DFT results

ωB97M-V/SMD//B3LYP-D4 predicts that water-induced Si–N bond scission in aqueous Si(CH3)3-NHSiH3 (a molecular model of SiCN) (3 further explicit waters, in pure water, direct path with no adduct) (remark: this method missed its lab check) has an electronic energy of the reactant complex relative to the separated reactants of -27.2 kJ/mol, an electronic energy of the transition state relative to the separated reactants (Si-O forms, Si-N breaks and H transfer) of 69.6 kJ/mol and an electronic energy of the product complex relative to the separated reactants of -55.2 kJ/mol. ωB97M-V/SMD//B3LYP-D4 gives the aqueous cleavage of the Si-Si bond of Si(SiH3)(CH3)(OH)-SiH3 (a cluster model of silicon with carbon) by HF2⁻ (3 further explicit waters, etchant at 1 mol/L, associative path) (remark: this method missed its lab check) an electronic energy of the reactant complex relative to the separated reactants of -41.2 kJ/mol, an electronic energy of the first transition state relative to the separated reactants (Si-F forms) of -2.7 kJ/mol, an electronic energy of the first intermediate relative to the separated reactants (adduct) of -12.8 kJ/mol, an electronic energy of the second transition state relative to the separated reactants (Si-Si breaks) of 3.8 kJ/mol, an electronic energy of the second intermediate relative to the separated reactants (with the bond broken and a new group on the center) of -8.5 kJ/mol and an electronic energy of the third transition state relative to the separated reactants (3 H transfers) of 4.5 kJ/mol. ωB97M-V/SMD//B3LYP-D4 predicts that OH⁻-mediated Si–O bond breaking with N(CH3)4⁺ participation in the SiO2 model compound Si(OH)3-OSi(OH)3 in water (3 further explicit waters, etchant at 1 mol/L, its parts already together, associative path) (remark: this method missed its lab check) has an electronic energy of the reactant complex relative to the separated reactants of -117.0 kJ/mol, an electronic energy of the first transition state relative to the separated reactants (Si-O forms and 2 H transfers) of -56.3 kJ/mol, an electronic energy of the intermediate relative to the separated reactants (adduct) of -103.3 kJ/mol, an electronic energy of the second transition state relative to the separated reactants (Si-O breaks) of -77.9 kJ/mol and an electronic energy of the product complex relative to the separated reactants of -104.5 kJ/mol. ωB97M-V/SMD//B3LYP-D4 gives HF-induced Si–O scission of SiF3-OSi(NH2)3 (SiON cluster model) in water (3 further explicit waters, etchant at 1 mol/L, associative path) (remark: this method missed its lab check) an electronic energy of the reactant complex relative to the separated reactants of -50.7 kJ/mol, an electronic energy of the first intermediate relative to the separated reactants (adduct) of -85.1 kJ/mol, an electronic energy of the second transition state relative to the separated reactants (2 H transfers) of -70.2 kJ/mol, an electronic energy of the second intermediate relative to the separated reactants (adduct) of -95.4 kJ/mol, an electronic energy of the third transition state relative to the separated reactants (Si-F forms and H transfer) of -66.0 kJ/mol and an electronic energy of the third intermediate relative to the separated reactants (adduct) of -108.1 kJ/mol. ωB97M-V/SMD//B3LYP-D4 gives the wet-etch step in which HF and H3O⁺ in water jointly break the Zr-O bond of the ZrO2 cluster model Zr(OH)3-OZr(OH)3 (3 further explicit waters, etchant at 1 mol/L, its parts already together, a path on which the metal first binds the new group) (remark: this method missed its lab check; includes the metal's uptake of water; the metal may hold too few waters; forms with a further bridge, which can be much lower, were left out) an electronic energy of the reactant complex relative to the separated reactants of -219.9 kJ/mol, an electronic energy of the first transition state relative to the separated reactants (Zr-F forms) of -186.2 kJ/mol, an electronic energy of the intermediate relative to the separated reactants (with the bond whole and a new group other than water on the metal) of -264.2 kJ/mol, an electronic energy of the second transition state relative to the separated reactants (Zr-O breaks) of -205.3 kJ/mol and an electronic energy of the product complex relative to the separated reactants of -216.6 kJ/mol. ωB97M-V/SMD//B3LYP-D4 gives Hf–O bond cleavage in Hf(OH)3-OHf(OH)3 (a cluster model of HfO2) by Cl⁻ in aqueous solution (3 further explicit waters, etchant at 1 mol/L, a path on which the metal first binds the new group) (remark: this method missed its lab check; includes the metal's uptake of water; the metal may hold too few waters; forms with a further bridge, which can be much lower, were left out) an electronic energy of the reactant complex relative to the separated reactants of -160.5 kJ/mol, an electronic energy of the first transition state relative to the separated reactants (Hf-Cl forms) of -137.3 kJ/mol, an electronic energy of the intermediate relative to the separated reactants (with the bond whole and a new group other than water on the metal) of -173.3 kJ/mol, an electronic energy of the second transition state relative to the separated reactants (Hf-O breaks) of -117.1 kJ/mol and an electronic energy of the product complex relative to the separated reactants of -117.7 kJ/mol. ωB97M-V/SMD//B3LYP-D4 gives the Si-C bond-breaking step in wet etching of low-k SiCOH (modeled by the Si(CH3)2(OH)-CH3 cluster) by HF in water (3 further explicit waters, etchant at 1 mol/L, dissociative path) (remark: this method missed its lab check) an electronic energy of the reactant complex relative to the separated reactants of -27.8 kJ/mol, an electronic energy of the first transition state relative to the separated reactants (Si-C breaks and H transfer) of 121.2 kJ/mol, an electronic energy of the intermediate relative to the separated reactants (with the bond broken and nothing in its place) of 83.3 kJ/mol, an electronic energy of the second transition state relative to the separated reactants (Si-F forms) of 104.7 kJ/mol and an electronic energy of the product complex relative to the separated reactants of -146.8 kJ/mol. ωB97M-V/SMD//B3LYP-D4 predicts that the breaking of the Y-O bond in a cluster model of Y2O3, YF2(H2O)-OY(OH)2(H2O), on reaction with HCl in the aqueous phase (3 further explicit waters, etchant at 1 mol/L, its parts already together, a path on which the metal first binds the new group) (remark: this method missed its lab check; includes the metal's uptake of water; the metal may hold too few waters; forms with a further bridge, which can be much lower, were left out) has an electronic energy of the reactant complex relative to the separated reactants of -208.9 kJ/mol, an electronic energy of the first transition state relative to the separated reactants (Y-Cl forms) of -197.2 kJ/mol, an electronic energy of the intermediate relative to the separated reactants (with the bond whole and a new group other than water on the metal) of -205.0 kJ/mol, an electronic energy of the second transition state relative to the separated reactants (Y-O breaks) of -164.3 kJ/mol and an electronic energy of the product complex relative to the separated reactants of -173.9 kJ/mol. ωB97M-V/SMD//B3LYP-D4 predicts that Ge-H oxidation of GeH(GeH3)2-H (Ge cluster model) by HOCl(aq) (3 further explicit waters, etchant at 1 mol/L, one-step oxidation) (remark: this method missed its lab check) has an electronic energy of the reactant complex relative to the separated reactants of -27.1 kJ/mol, an electronic energy of the transition state relative to the separated reactants (Ge-O forms, H-O forms, Ge-H breaks and O-Cl breaks) of 81.4 kJ/mol and an electronic energy of the product complex relative to the separated reactants of -361.1 kJ/mol. ωB97M-V/SMD//B3LYP-D4 gives the aqueous cleavage of the B-O bond of B(OH)2-OSi(OH)3 (a cluster model of borosilicate glass) by NH2O⁻ (3 further explicit waters, etchant at 1 mol/L, associative path) (remark: this method missed its lab check) an electronic energy of the reactant complex relative to the separated reactants of -103.5 kJ/mol, an electronic energy of the first transition state relative to the separated reactants (B-O forms) of -81.7 kJ/mol, an electronic energy of the intermediate relative to the separated reactants (adduct) of -120.2 kJ/mol, an electronic energy of the second transition state relative to the separated reactants (B-O breaks) of -72.7 kJ/mol and an electronic energy of the product complex relative to the separated reactants of -83.8 kJ/mol. ωB97M-V/SMD//B3LYP-D4 predicts that the Si–N bond-breaking reaction between OH⁻ and a cluster mimicking silicon nitride (Si(NH2)2F-NH2) under aqueous conditions (3 further explicit waters, etchant at 1 mol/L, associative path) (remark: this method missed its lab check) has an electronic energy of the reactant complex relative to the separated reactants of -34.4 kJ/mol, an electronic energy of the first transition state relative to the separated reactants (Si-O forms and H transfer) of -13.4 kJ/mol, an electronic energy of the first intermediate relative to the separated reactants (adduct) of -85.9 kJ/mol, an electronic energy of the second transition state relative to the separated reactants (H transfer) of -65.0 kJ/mol, an electronic energy of the second intermediate relative to the separated reactants (adduct) of -87.4 kJ/mol and an electronic energy of the third transition state relative to the separated reactants (H transfer) of -76.8 kJ/mol. ωB97M-V/SMD//B3LYP-D4 gives Ga–O bond scission in Ga(OH)2(H2O)-OGa(OH)2(H2O), a molecular model of Ga2O3, via acidic hydrolysis with H3O⁺ in water (3 further explicit waters, etchant at 1 mol/L, hydrolysis) (remark: this method missed its lab check; includes the metal's uptake of water; the metal may hold too few waters; forms with a further bridge, which can be much lower, were left out) an electronic energy of the reactant complex relative to the separated reactants of -112.8 kJ/mol, an electronic energy of the transition state relative to the separated reactants (Ga-O breaks) of -68.5 kJ/mol and an electronic energy of the product complex relative to the separated reactants of -86.3 kJ/mol.